Crystal & Symmetry & System & Theory & Calculated band gap [eV] \\
\hline
ordered Ge$_{0.5}$Si$_{0.5}$O$_2$ & Fmmm & under an applied pressure of 8 GPa & HSE06@PBE & 6.54 \\